First-principles data

At the HSE06 level, an As atom occupying an Al lattice site in wurtzite AlN [#186] (charge -1, spin 1/2, about Cs symmetry, nucleus: Al with 4 N at 1.83 to 1.91 Å, 3.42 Å from the atom with the most spin, mean of 2 alike) (remark: this charge is never the stable one; the isotropic part lacks core polarization) shows an isotropic ²⁷Al hyperfine coupling a of -8.88 MHz and an axial ²⁷Al hyperfine coupling b (A∥ = a + 2b) of 0.45 MHz.
At the r2SCAN on HSE06 geometries level, F on O's site next to a vacancy of Al in α-Al2O3 [R-3c] (charge 0, spin 1, about C1 symmetry, nucleus: Al with 6 O at 1.85 to 1.99 Å, 1.86 Å from the atom with the most spin) (remark: the isotropic part lacks core polarization) shows an isotropic ²⁷Al hyperfine coupling a of -9.69 MHz and an axial ²⁷Al hyperfine coupling b (A∥ = a + 2b) of 0.57 MHz.
According to PBEsol on HSE06 geometries, an Al atom occupying a La lattice site in hexagonal La2O3 [#164] (charge +1, spin 1/2, about Cs symmetry, nucleus: Al with 4 O at 1.80 to 1.81 Å, part of the defect, 3.39 Å from the atom with the most spin) (remark: the isotropic part lacks core polarization) has an isotropic ²⁷Al hyperfine coupling a of -2.35 MHz and an axial ²⁷Al hyperfine coupling b (A∥ = a + 2b) of 0.38 MHz.
According to r2SCAN on HSE06 geometries, a pair made of a N atom occupying an O lattice site and an Al atom occupying a Hf lattice site in monoclinic HfO2 (charge -1, spin 1/2, on the O site with 3 Hf at a mean 2.08 Å, about C1 symmetry, nucleus: Al with 5 O at 1.85 to 2.12 Å and 1 N at 1.99 Å, part of the defect, 1.99 Å from the atom with the most spin) (remark: this charge is never the stable one; the isotropic part lacks core polarization) has an isotropic ²⁷Al hyperfine coupling a of -35.9 MHz and an axial ²⁷Al hyperfine coupling b (A∥ = a + 2b) of 0.48 MHz.
According to r2SCAN on HSE06 geometries, a pair made of a N atom occupying an O lattice site and an Al atom occupying a Si lattice site in quartz (SiO2) [#154] (charge 0, spin 1, about C1 symmetry, nucleus: Al with 3 O at 1.69 to 1.70 Å and 1 N at 1.93 Å, part of the defect, 1.93 Å from the atom with the most spin) (remark: the isotropic part lacks core polarization) has an isotropic ²⁷Al hyperfine coupling a of -18.6 MHz and an axial ²⁷Al hyperfine coupling b (A∥ = a + 2b) of 0.89 MHz.